DFT results

compound  symmetry  system  functional  remark  result
4H-SiC (P63mc) doped with gallium to 1.3×10²¹ cm⁻³ (2.78% of the silicon sites)  -  periodic array of neutral dopants, site beside 4 C (hexagonal), at the undoped r2SCAN lattice, site symmetry 3m, no spin-orbit coupling  TASK on r2SCAN geometries  the same calculation in HSE06 missed its lab check; another form is close in energy, and other methods may prefer it  calculated ΔEg (undoped host, same hole density, jellium background) 0.035 eV; hole effective mass from the plasma frequency (undoped host in jellium, same p) 1.02 m0; unscreened Drude plasma frequency of the pure host with equivalent jellium-compensated hole doping 1.35 eV
(EtCp)Ir(CO)2/HCHO thermal ALD process for Ir on Ir(111)  -  doses: 10 Pa for 2 s then 100 Pa for 10 s, with 5 s purges  a mean-field microkinetic model on rev-vdW-DF2 (worse than guessing on published processes)  this model missed its lab check; the precursor already loosens a ligand as it lands; the model has no sink for the precursor's carbon, so any that stays limits growth; by-products leave only because the model's crowding weakens their binding; self-limited growth, with solid C favoured; growth that counts as self-limited may still rise with the dose  net growth per cycle (GPC) of Ir at 300 °C 0.90 atoms/nm²
alpha-Al2O3  R-3c  V_Al–H_i pair, charge -1, spin 1/2, about C1 symmetry  DD-PBE0 on HSE06 geometries  -  total spin population on the Al atoms -0.01 electrons; total spin population on the H atoms 0.01 electrons; total spin population on the O atoms 1.01 electrons
interstitial hydrogen near the 4H-SiC(1-100)/SiO2 interface  -  2.0 Å into the 4H-SiC from interface 1, bonded to 1 C + 1 Si at charge +1, bonded to 1 C at charge -1  DFT-r2SCAN  one site in one model; shallow levels aren't counted  lowest-formation-energy charge state with the Fermi level at the valence band edge of 4H-SiC 1 e; stable charge state at the CBM of 4H-SiC -1 e
HfO2  Pca21  interstitial Mg  DFT-r2SCAN  -  Mg–O nearest-neighbour bond length for charge +2 1.89 Å; Mg–O nearest-neighbour bond length for charge +1 1.91 Å; Mg–O nearest-neighbour bond length for charge 0 1.91 Å
wurtzite ZnO  P63mc  Cu on Zn's site next to a vacancy of Zn, charge 0, spin 3/2, about C1 symmetry, nucleus: O with 1 Cu at 1.82 Å and 2 Zn at 1.95 Å, 1.82 Å from the atom with the most spin  r2SCAN on HSE06 geometries  another electronic state than HSE06's; sensitive to the k-mesh; in a test radical the isotropic part was over 25% off the all-electron value  isotropic hyperfine interaction with the oxygen-17 nucleus -18.1 MHz; oxygen-17 anisotropic hyperfine constant b, defined by A∥ = a + 2b -14.0 MHz
the aqueous cleavage of the Si-Cl bond of Si(OSiH3)(OH)2-Cl (a cluster model of SiO2 with leftover Cl) by water  -  3 further explicit waters, in pure water, an alternative to the lowest path found, associative path  LC-ωPBE-D3(BJ)/SMD//B3LYP-D4  this method missed its lab check  overall free-energy barrier ΔG‡ (25 °C, largest climb from the reactants or any earlier minimum) 46.7 kJ/mol
elementary step SiCl2OCH(CH2N(CH3)2)(CH3)* → SiClOCH(CH2N(CH3)2)(CH3)* + Cl* on the nickel-terminated (100) surface of δ-Ni2Si (lattice parameters b < a < c)  -  -  optB88-vdW//rev-vdW-DF2  the same calculation in rev-vdW-DF2 missed its lab check  forward activation barrier from the adsorbed reactant 0.22 eV
cleavage of the Si–N bond of Si(OH)2-NH in cyclic Si(OH)2NH(SiH2NH)3, a cluster model for silicon nitride, by aqueous HF2⁻  -  3 further explicit waters, etchant at 1 mol/L, associative path  ωB97M-V/SMD//B3LYP-D4  this method missed its lab check  relative Gibbs energy of the post-reaction complex (25 °C, separated reactants as zero) -27.4 kJ/mol
oxidation of the Ge–Si bond in the SiGe cluster model GeH(SiH3)(OH)-SiH3 by H2O2 in aqueous solution  -  3 further explicit waters, etchant at 1 mol/L, multistep oxidation  PBE0-D3(BJ)/SMD//B3LYP-D4  this method missed its lab check  free energy of the pre-reaction complex with respect to the isolated reactants at 25 °C 14.9 kJ/mol; relative Gibbs free energy of TS1 (Si-O bond forming and 2 H transfers, 25 °C, separated reactants set to zero) 74.5 kJ/mol; G_rel of the first intermediate (uncleaved bond) at 25 °C, referenced to the free reactants 61.9 kJ/mol; relative free energy of TS2 at 25 °C (Ge-Si cleavage, separated reactants taken as zero) 85.4 kJ/mol; ΔG(INT2) vs. separated reactants (bond broken, site left vacant, 25 °C) 59.2 kJ/mol; Gibbs energy of the third transition state relative to the separated reactants (Ge-O forms and O-O breaks, 25 °C) 87.4 kJ/mol
glassy In2O3  -  In atom (bonded to 6 O; 3.26 Å from the defect) at interstitial H (charge -1; as H on metal; nearest metals In at 1.8 Å, In at 2.0 Å, In at 2.5 Å, In at 3.3 Å and In at 3.7 Å)  LAK on r2SCAN geometries  such values missed their lab check, which had only other elements; a learned potential made the glass; usually not the lowest form at this charge  ¹¹⁵In quadrupolar coupling constant C_Q -235 MHz
gas-phase reaction Mg(hmds)2 → Mg(hmds) + hmds  -  hmds: bis(trimethylsilyl)amido  r2SCAN-D4//PBE0-D3(BJ)  not checked against measurements  BDE_298 387.7 kJ/mol
(2×1) reconstruction of clean Si(001)  -  band of the antisymmetric Si-Cl stretch of Cl bonded to Si (one mode per cell) at the reacting site after the step SiH2Cl2(g) → SiHCl2* + H* (at the two atoms of one dimer (bare Si and bare Si)), 2.4 nm² cell  DFT-PBEsol  not checked against measurements; the product may have lower forms  integrated IR absorption intensity per cell, polarised along the surface normal 0.1 km/mol
clean Ru(0001)  -  reaction HfCl4 → HfCl3* + Cl* at a full inhibitor layer of diethyl disulfide (bound by Et2S2 → 2 C2H5S*; 2.5 per nm²), less one molecule per cell,, 1.57 nm² cell  r2SCAN+rVV10  not checked against measurements; the inhibitors move aside, over an unknown barrier  energy change of reaction from isolated reactants to adsorbed products -3.00 eV
CH3C(C)(CH2)NH2(a) → CH3C(CH2)NH2(a) + C(a) on the cobalt (0001) surface  -  -  harmonic transition-state theory on RPBE//rev-vdW-DF2  -  log10 of the forward rate constant in s⁻¹ at 200 °C 5.0; log10 of the forward rate constant in s⁻¹ at 300 °C 6.4; log10 of the forward rate constant in s⁻¹ at 400 °C 7.3; log10 of the site-normalized backward rate constant in s⁻¹ at unit coverages, 300 °C 7.4
underdense amorphous InGaZnO4 of density 5.53 g/cm³  -  O atom (bonded to 3 In and 1 Zn; 3.69 Å from the defect) at interstitial H (charge -1; as H on metal; nearest metals Zn at 1.6 Å, In at 2.0 Å, Zn at 3.2 Å, Zn at 3.3 Å and In at 3.7 Å)  DFT-r2SCAN  such values missed their lab check; a learned potential made the glass; usually not the lowest form at this charge  nuclear quadrupole coupling constant C_Q of ¹⁷O -3.21 MHz; quadrupolar asymmetry parameter ηQ 0.83
gallium oxide Ga2O3  C2/m  β-gallia-type structure, axes b < c < a, β = 104°, in shear on (001) along [010], other stresses relaxed  DFT-PBEsol  the same calculation in r2SCAN missed its lab check  ideal shear strength (ISS) taken as the first peak in true stress 3.79 GPa
Ge(100)(2×1) with 0.5 ML OH and 0.5 ML H paired on each dimer, with OH confined to one side of the row  -  surface O atom (bonded to Ge, and to Hf of the adsorbate; level with the adsorbate-free surface's top heavy atom) beside the adsorbed product of the step O-H* + Hf(NMe2)4 → O-Hf(NMe2)3* + HNMe2, coverage 0.78 per nm²  r2SCAN ΔSCF on r2SCAN+rVV10 geometries  its lab check passed, but had no case like this; the product may have lower forms  EB(O 1s) (adsorbate-free surface E_vac = 0, calibrated to one experimental line) 534.87 eV
the gas-phase dissociative electron attachment e⁻ + Te(SH) → Te + SH⁻  -  -  PBE0-D3(BJ)//ωB97X-D3(BJ)  not checked against measurements  thermodynamic threshold energy at 0 K 0.20 eV
hydrogen-terminated Ge(001)-2×1 surface  -  reaction Si (second layer) + Ge (top layer) → Si (top layer) + Ge (second layer) (direct exchange between the top two layers; the two bonded atoms swap places directly, with no adatom or vacancy to help), 2.56 nm² cell  HSE06-D3(BJ)//r2SCAN+rVV10  not checked against measurements  activation energy 3.19 eV; reverse barrier 3.31 eV
single gas-phase pair of neutral Ar and Hg atoms  -  lowest electronic state found, spin-unrestricted  scalar-relativistic r2SCAN  -  expectation value of S² at a separation of 2.2 Å 0.00; expectation value of S² at a separation of 2.4 Å 0.00; expectation value of S² at a separation of 2.6 Å 0.00; expectation value of S² at a separation of 2.8 Å 0.00; expectation value of S² at a separation of 3 Å 0.00; expectation value of S² at a separation of 3.25 Å 0.00
gallium arsenide GaAs  -  V_As–H_i pair, charge +2, atom: As with 4 Ga at 2.40 to 2.50 Å, 4.0 Å from the defect  r2SCAN ΔSCF  such values missed their lab check; one k-point can split like atoms by about 0.3 eV  binding-energy shift of the As 3d photoemission peak from its position in the defect-free material 0.60 eV; As 3d initial-state CLS vs. defect-free bulk 0.62 eV; final-state term of the As 3d CLS (referenced to the defect-free bulk) -0.02 eV
Na on W's site in amorphous WN  -  mean over sites  DFT-r2SCAN  a learned potential made the glass  atoms-in-molecules (AIM) charge on Na 0.82 e; volume of the Bader basin of Na 6.6 Å³; atomic magnetic moment of Na 0.0 μB; d_min(Na–X), X = any neighbouring atom 2.19 Å
ZrO2 (polar orthorhombic Pca2₁) doped with Lu on 6.25% of the cation sublattice and charge-balanced by vacancies on 1.56% of O sites  -  stress-free, one quasi-random Zr30Lu2O63 cell  DFT-HSE06  not checked against measurements  calculated band gap (counting any defect levels) 4.93 eV
clean Cu(111)  -  ordered monolayer of the carboxylic acid C12H25NO2 (R-COOH → RCOO* + ½ H2, R = 11-aminoundecyl), 3.64 molecules per nm², 1 per cell  BEEF-vdW on rev-vdW-DF2 geometries  not checked against measurements  ΔE_rxn per molecule (vs uncoated surface + gas, negative if favourable) -1.23 eV; substrate workfunction (WF) before SAM deposition 4.99 eV
COOH(ads) → CO2(ads) + H(ads) on NiSi(111) with mixed Ni/Si termination  -  -  rev-vdW-DF2  -  oxygen-hydrogen distance in the activated complex (bond being broken) 1.40 Å; transition-state imaginary-mode wavenumber with immobile slab atoms, sign dropped 1049 cm⁻¹; net Bader charge of the adsorbate at the transition state -1.23 e; ZPE correction to the forward barrier -0.20 eV
the reaction CH3CH(CH3)CH3* → CH3C(CH3)CH3* + H* on N-terminated ε-TaN(10-11)  -  -  harmonic transition-state theory on r2SCAN+rVV10//rev-vdW-DF2  the same calculation in rev-vdW-DF2 missed its lab check on barriers  log10 of the forward rate constant in s⁻¹ at 200 °C 8.2; log10 of the forward rate constant in s⁻¹ at 300 °C 8.9; log10 of the forward rate constant in s⁻¹ at 400 °C 9.4; log10 of the site-normalized backward rate constant in s⁻¹ at unit coverages, 300 °C 3.2; log₁₀ of the surface reaction probability per collision from the gas phase at 300 °C -0.4
Hf0.5Zr0.5O2 (polar orthorhombic Pca2₁) doped with Ga on 12.5% of the cation sublattice and charge-balanced by vacancies on 3.12% of O sites  -  (111) film at 0% biaxial strain, one quasi-random Hf14Zr14Ga4O62 cell, single domain, axis 1 the long one and 3 along the polarization as counted from fluorite  DFT-r2SCAN  not checked against measurements; the polar phase is strongly distorted  effective thin-film piezoelectric coefficient d33,f (substrate-clamped, along the surface normal) -3.00 pm/V
transition state of the gas-phase reaction Ru(cymene) + Si(OH)(NH2)3 → RuH(OSi(NH2)3)(cymene)  -  triplet path; second reactant: a molecular model of a silanol on nitride; surface modeled: silicon nitride; cymene: p-cymene  ωB97X-D3(BJ)  another of the model's groups binds in the highest saddle, which may lie too low  magnitude of ν_imag 733 cm⁻¹; bond length d_Ru–N of the additional bond between the two reacting species 2.16 Å; Mayer bond order (MBO) of the additional Ru–N bond linking the reactants 0.44; Hirshfeld charge of the first reactant fragment 0.30 e; α minus β electron population on the first reactant's atoms 1.50
the reaction CO* → C* + O* on Rh(211)  -  -  r2SCAN+rVV10//rev-vdW-DF2  not checked against measurements; the slab's lower magnetic state isn't used  ΔE_rxn (species adsorbed separately) 0.34 eV
aluminum nitride AlN  -  Au_Al center, in its lowest form at each charge  DFT-HSE06  not checked against measurements  charge-state -1 relaxation volume, Fermi level pinned to the valence band edge 10.2 Å³; ΔV_rel (q = -1, EF = EC) 3.2 Å³; ∂E^f/∂ε_biax, (001) plane, tensile ε > 0, q = -1, EF = VBM -333 meV/%; strain derivative of the defect formation energy under uniaxial tension along [100], charge state -1, Fermi level at the VBM -118 meV/%
amorphous SiO2 bearing 2.1 trimethylsiloxy groups and 2.1 OH groups per nm²  -  etch step (*O)3Si(OSi(CH3)3) + HF(g) → (*O)3SiF + Si(CH3)3(OH)(g) (HF replacing OSi(CH3)3), at the Si that starts bonded to O at 1.59, O at 1.61, O at 1.65 and O at 1.65 Å, whose 1.59 Å bond breaks, 1.45 nm² cell  transition-state theory on rev-vdW-DF2//r2SCAN+rVV10  r2SCAN+rVV10 missed its lab check on barriers; one patch of a glass that a learned potential made; one site of one small amorphous model  log10 of the elementary-step rate per free surface site in s⁻¹ from the gas at p = 1 Torr and T = 25 °C -7.5; log10 of the elementary-step rate per free surface site in s⁻¹ from the gas at p = 1 Torr and T = 250 °C -3.2; log10 of the elementary-step rate per free surface site in s⁻¹ from the gas at p = 1 Torr and T = 600 °C -0.8; base-10 logarithm of the first-order rate constant in s⁻¹ for reaction of the adsorbed reactant at 25 °C -3.6; base-10 logarithm of the first-order rate constant in s⁻¹ for reaction of the adsorbed reactant at 250 °C 3.5; base-10 logarithm of the first-order rate constant in s⁻¹ for reaction of the adsorbed reactant at 600 °C 7.2